We ran r²SCAN+U on CsFeGaF6 (cesium iron gallium fluoride) (C2) and found that its minimum Ga–F interatomic distance is 1.89 Å, its minimum Fe–F interatomic distance is 2.07 Å and its minimum Cs–F interatomic distance is 2.98 Å.
We ran r²SCAN+U on Cs4Fe3F10 (Cmce) and found that its critical temperature for antiferromagnetic order is 13 K, its T_MF is 54 K, its Curie-Weiss temperature θ_CW is -19 K, its total magnon bandwidth W_mag is 8.5 meV and its fastest spin-wave speed is 1.4 km s⁻¹. In experiments on Cs4Fe3F10 (Cmce), the Néel temperature is 22 K (approximate).
When KLiTcCl6 (potassium lithium technetium chloride) (P-31c) is calculated with r²SCAN+rVV10, the Curie-Weiss temperature θ_CW is -17 K.
We ran r²SCAN on SrMg3Au intermetallic (P21/m) (remark: metallic, and in good metals electrons carry most of the heat) and found that its ratio of bulk modulus to shear modulus is 3.89, its v_l is 3.29 km s⁻¹, its S-wave velocity V_S is 1.44 km s⁻¹, its average sound velocity is 1.63 km s⁻¹, its characteristic Debye temperature Θ is 164 K and its minimum phonon thermal conductivity is 0.40 W m⁻¹ K⁻¹.
When TiAlSb (titanium aluminum antimonide) (I4/mmm) is calculated with r²SCAN, the n(Ti 3d) per atom summed over filled states is 3.1, the DOS-weighted average of E − E_F over occupied Ti 3d states is -1.93 eV, the n(Al 3p) per atom summed over filled states is 2.1, the n(Sb 5s) per atom summed over filled states is 1.5, the DOS-weighted average of E − E_F over occupied Sb 5s states is -10.45 eV and the n(Sb 5p) per atom summed over filled states is 3.5.
When Ti8C4N (R-3m) is calculated with r²SCAN, the ρλ along the worst axis is 42.1 ×10⁻¹⁶ Ω m².
We ran r²SCAN shifted to the HSE06 gap on Ag2GeSeS2 (Cmc21) and found that its refractive index n_a at 589 nm is 2.99, its index of refraction for b-polarized light (589 nm) is 3.03 and its n (E ∥ c, λ = 589 nm) is 3.16.
When Sc2Fe2Ga2C (C2/m) is calculated with r²SCAN, the mean atomic volume is 14.9 Å³/atom.
When gamma-MnS (P63mc) is calculated with r²SCAN, the average volume of manganese atoms by Bader partitioning is 13.8 Å³ and the average volume of sulfur atoms by Bader partitioning is 28.9 Å³.
When Cu3Au12Zn intermetallic (P4/mmm) is calculated with r²SCAN, the D(E_F) with spin-orbit interaction is 0.29 per eV per atom.
We ran r²SCAN on HfNi6Ge4 (P-6m2) and found that its Hf 5d partial density of states at the Fermi level per eV per Hf atom is 1.25, its Ni 3d partial density of states at the Fermi level per eV per Ni atom is 0.68, its Ge 4s partial density of states at the Fermi level per eV per Ge atom is 0.028 and its Ge 4p partial density of states at the Fermi level per eV per Ge atom is 0.31.
We ran r²SCAN on ZrMoP (zirconium molybdenum phosphide) (P-62m) and found that its Zr 4d partial density of states at the Fermi level per eV per Zr atom is 0.24, its Mo 4d partial density of states at the Fermi level per eV per Mo atom is 0.77 and its P 3p partial density of states at the Fermi level per eV per P atom is 0.079.